Simulation summary

r2SCAN+rVV10 gives a surface O atom (bonded to 2 Ga; 0.4 Å below the surface's top heavy atom) of pristine am-InGaZnO<sub>4</sub> surface (remark: one small patch, and a learned potential made the glass) a minimum O–Ga bond length of 1.81 Å and a largest bonded O–Ga distance of 1.82 Å. r2SCAN+rVV10 predicts that a surface O atom (bonded to 2 Ga, and to Ga of the adsorbate; 1.7 Å below the adsorbate-free surface's top heavy atom; one of 2 alike) beside the adsorbed product of the step (O)2GaEt* + H2O → (O)2Ga(OH)* + C2H6 (earlier: GaEt3 binds at O-H and loses Et as C2H6, then the grafted group loses Et as C2H6 to another O-H) on hydroxylated β-Ga2O3(010), with 5.8 terminal OH and 5.8 bridging OH per nm² (coverage 0.73 per nm²) (remark: the product may have lower forms) has a minimum O–Ga bond length of 1.85 Å, a largest bonded O–Ga distance of 1.92 Å and an O(surface)-Ga(adsorbate) bond distance of 1.94 Å.